DFT results

rhombohedral Au1 Br1 Ca2 O2 (space group R-3m) by DFT (r2SCAN) -> static dielectric constant 8.7